r2SCAN gives tetragonal NiCu6Au (P4/mmm, no. 123) a ⟨V_Bader⟩(Ni) of 11.6 Å3, a ⟨V_Bader⟩(Cu) of 11.2 Å3 and a ⟨V_Bader⟩(Au) of 17.8 Å3. r2SCAN+U+rVV10 predicts that MoOF (P3m1) has a bulk elastic modulus of 72 GPa. r2SCAN+rVV10 gives monoclinic TbBiI6 (C2, no. 5) a ΔEf of -1.06 eV atom⁻¹. r2SCAN gives hexagonal TmPdZn (P-62m, no. 189) a stiffness coefficient c11 of 142 GPa, a stiffness coefficient c12 of 82.0 GPa, a stiffness coefficient c13 of 91.2 GPa, a stiffness coefficient c33 of 115 GPa and a stiffness coefficient c44 of 31.2 GPa. r2SCAN predicts that monoclinic Ti3Ta2Nb2 (C2/m, no. 12) has a wavelength of the reflectance dip of 540 nm and a reflectance at the dip of 46 %. r2SCAN gives monoclinic RbOH·H2O (P21/c, no. 14) a VB1–VB2 splitting of 0.01 eV. r2SCAN+rVV10 gives monoclinic SrAgScTe3 (P21/m, no. 11) a hole eff. mass (b direction) of 0.19 m_e, an effective mass of holes at 20° to the bc-plane normal of 0.84 m_e and a m*h (14° off [10−1]) of 1.8 m_e. r2SCAN predicts that orthorhombic Zr2Ti (Cmcm, no. 63) has a shortest Zr–Ti bond length of 2.99 angstrom. r2SCAN+rVV10 predicts that rhombohedral C12H12CrO6 (R3, no. 146) has a pressure coefficient of the band gap dE_g/dP of 31.8 meV/GPa, a calculated band gap volume deformation potential of -0.44 eV, a calculated volume deformation potential of the minimum direct band gap of -0.52 eV and a hydrostatic bulk modulus of 13.8 GPa. r2SCAN gives rhombohedral Mg4MnTa3N8 (R-3m, no. 166) a D(EF) with spin-orbit interaction of 0.29 per eV per atom and a SOC-corrected cohesive energy of 5.62 eV atom⁻¹. r2SCAN predicts that rhombohedral Na2Pd3In (R-3m, no. 166) has a N(EF) of 0.34 per eV per atom. r2SCAN+rVV10 predicts that Cs4U3PuS8 (R-3m) has a N(EF) of 0.18 per eV per atom. r2SCAN gives Sr2Ag5Zn4 (Fmmm) a strontium 4d density of states at the Fermi energy per eV per strontium atom of 0.55, a silver 4d density of states at the Fermi energy per eV per silver atom of 0.040 and a zinc 3d density of states at the Fermi energy per eV per zinc atom of 0.005. r2SCAN gives tetragonal CaZn4Al2 (I4/mmm, no. 139) an absolute value of the nuclear quadrupole coupling constant of zinc of 3.67 MHz, a highest nuclear quadrupole resonance frequency of zinc of 1.08 MHz, a zz component of the Al electric-field-gradient tensor in its principal axis system of -1.35 ×10²¹ V/m², an Al-site field-gradient asymmetry parameter of 0.00, an absolute value of the nuclear quadrupole coupling constant of aluminum of 4.77 MHz and a highest nuclear quadrupole resonance frequency of aluminum of 1.43 MHz. r2SCAN+rVV10 gives triclinic C13H12CuN2O8 (P-1, no. 2) an electron effective mass mn* (density of states) of 20 m_e, a 300 K effective density of conduction-band states NC of 2.2e+21 per cm³, an energy of the next same-spin conduction band above the lowest conduction band of 0.56 eV, a valence band DOS mass of 18 m_e, a Nv at 300 K of 2e+21 per cm³ and an energy separation to the next valence band of the same spin of 0.18 eV. r2SCAN predicts that orthorhombic Ca2PdN (Cmcm, no. 63) has a zz component of the N electric-field-gradient tensor in its principal axis system of -1.49 ×10²¹ V/m², a N-site field-gradient asymmetry parameter of 0.39, an absolute value of the nuclear quadrupole coupling constant of nitrogen of 0.737 MHz and a highest nuclear quadrupole resonance frequency of nitrogen of 0.624 MHz. r2SCAN gives tetragonal Co5RhPt2 (I4mm, no. 107) a mean atoms-in-molecules (AIM) charge on Co of 0.39 e, a mean atoms-in-molecules (AIM) charge on Rh of -0.29 e and a mean atoms-in-molecules (AIM) charge on Pt of -0.82 e. r2SCAN+rVV10 gives orthorhombic CCl2F2 (dichlorodifluoromethane) (Fdd2, no. 43) a shear elastic modulus of 3.4 GPa, a Young's modulus of 9.2 GPa, a Poisson ratio (ν) of 0.33, a calculated density of 2.14 g/cc, a hydrostatic bulk modulus of 9.1 GPa and a universal anisotropic index of 1.1. r2SCAN predicts that La2Ni2Pt5In (P4/mbm) has an absorption cross section per particle volume (C_abs/V) for a small sphere immersed in water, 400 to 700 nm of 14 μm²/μm³ and an absorption cross section per particle volume (C_abs/V) for a small sphere immersed in water, 700 to 1350 nm of 4.4 μm²/μm³. r2SCAN gives tetragonal Sr2AgAu3In4 (P-4m2, no. 115) a silver 4d occupation number per atom of 9.8, a mean energy of the filled silver 4d states measured from the Fermi level of -5.07 eV, a gold 5d occupation number per atom of 9.6, a mean energy of the filled gold 5d states measured from the Fermi level of -4.83 eV, an indium 5s occupation number per atom of 1.4 and a mean energy of the filled indium 5s states measured from the Fermi level of -5.58 eV. r2SCAN predicts that tetragonal NiPd3Se4 (P42/m, no. 84) has a shortest Ni–Se bond length of 2.31 angstrom and a shortest Pd–Se bond length of 2.46 angstrom. r2SCAN gives tetragonal Mg3Bi (I4/mmm, no. 139) a shortest Mg–Bi bond length of 3.14 angstrom and a smallest magnesium–magnesium separation d_min of 3.14 angstrom. r2SCAN with spin–orbit coupling predicts that monoclinic Cs3NbH8 (Cm, no. 8) has a spin splitting of the valence band of 8 meV, a conduction-band spin splitting of 0.00 meV and a conduction-band spin-splitting coefficient α of 0.06 eV Å. r2SCAN shifted to the HSE06 gap predicts that orthorhombic LiPrHf2N4 (Cmcm, no. 63) (remark: 4f levels left out) has a calculated absorption onset energy minus bandgap of 0.74 eV, an optical absorption edge at 10 μm⁻¹ (direct transitions only) of 2.34 eV, a direct absorption coefficient at 589 nm of 7.3 per μm and a photovoltaic efficiency limit of a 0.5 μm film from direct optical transitions of 14.3 %.